[HSE06 ΔSCF on r²SCAN+rVV10 geometries] (101) face of alpha-cristobalite SiO2 carrying 4.9 hydroxyls per square nanometre as single silanols, C atom (in a molecule with no bond to the surface; bonded to 3 H and C) of intact adsorbed EtOH, coverage 0.61 per nm² (remark: its lab check passed, but had no case like this): C 1s XPS peak position on a binding-energy scale zeroed at the adsorbate-free surface's vacuum level and calibrated with one measured line = 290.92 eV
[PBEsol ΔSCF on r²SCAN+rVV10 geometries] bare Mo(110), C atom (in CO; bonded to O, and to 3 Mo of the surface; one of 2 alike) of the adsorbed product of the step Co(C5H5)(CO)* → Co(C5H5)* + CO* (earlier: CoCp(CO)2 dissociates at its bond to CO), coverage 0.89 per nm² (remark: its lab check passed, but had no case like this; the product may have lower forms): carbon 1s electron binding energy below the Fermi level after calibration against a single experimental peak = 284.77 eV
[RPBE ΔSCF on r²SCAN+rVV10 geometries] adsorbate-free Ru(0001), C atom (in C9H10O3Ru; bonded to O, and to 3 Ru of the surface) of reacted tricarbonyl(2,3-dimethylbutadiene)ruthenium (split into C8H10O2Ru (on Ru) and CO (on Ru)), coverage 0.99 per nm² (remark: its lab check passed, but had no case like this; other products may be lower): carbon 1s electron binding energy below the Fermi level after calibration against a single experimental peak = 284.80 eV
[PBEsol ΔSCF on r²SCAN+rVV10 geometries] α-Al2O3 (0001) (hydroxylated, bridging OH: 15.3 nm⁻²), C atom (in C6H18N3Zr; bonded to 3 H and N; one of 6 alike) of the adsorbed product of the step O-H* + Zr(NMe2)4 → O-Zr(NMe2)3* + HNMe2, coverage 0.73 per nm² (remark: its lab check passed, but had no case like this; the product may have lower forms): C 1s XPS peak position on a binding-energy scale zeroed at the adsorbate-free surface's vacuum level and calibrated with one measured line = 289.39 eV
[HSE06 ΔSCF on r²SCAN+rVV10 geometries] clean (001) face of HfO2 in the monoclinic phase, C atom (bonded to 2 H, C and S) of intact adsorbed EtSH, coverage 0.95 per nm² (remark: its lab check passed, but had no case like this; the surface is metastable, as it has a lower form; at best metastable, as a reacted form is lower): C 1s XPS peak position on a binding-energy scale zeroed at the adsorbate-free surface's vacuum level and calibrated with one measured line = 291.07 eV